crystal; symmetry; case; method; remark; result
amorphous phase of Ti36Al24O40; -; melt-quenched; r²SCAN on PBEsol geometries; "its elements have begun to separate, so it may depend on the cell's size; not fully relaxed; a learned potential made the glass"; density of states at the Fermi energy N(E_F) 0.43 states/(eV atom)
Al3Hf; I4/mmm; unsupported (101) film with a thickness of 1.88 nm, made, D022 structure, 21 atomic layers, both faces Al-terminated and cut 0.90 Å above the next Al layer; PBEsol + non-self-consistent spin-orbit coupling on rescaled r²SCAN geometries; partly reconstructed from the ideal cut; DOS at E_F 0.282 states/(eV atom)
amorphous phase of Ru45Si30N25; -; melt-quenched; DFT (PBEsol); "its elements have begun to separate, so it may depend on the cell's size; not fully relaxed; a learned potential made the glass"; density of states at the Fermi energy N(E_F) 0.50 states/(eV atom)
amorphous Ta36Si54C10; -; melt-quenched; r²SCAN on PBEsol geometries; "some light atoms bonded to each other; a learned potential made the glass"; density of states at the Fermi energy N(E_F) 0.38 states/(eV atom)
tungsten (W); Im-3m; Zr randomly substituted for W, 6.0 per 100 lattice sites; LDA on PBEsol geometries; -; DOS at E_F 0.40 states/(eV atom)
rhodium (Rh); Fm-3m; Sn randomly substituted for Rh, 2.9 per 100 lattice sites; DFT (PBEsol); -; DOS at E_F 1.2 states/(eV atom)
copper dialuminide (CuAl2); I4/mcm; Mo randomly substituted for Al, 11.9 per 100 lattice sites, or 18% of the Al sites; DFT (PBEsol); a cell changed shape, which a film might not allow; DOS at E_F 0.42 states/(eV atom)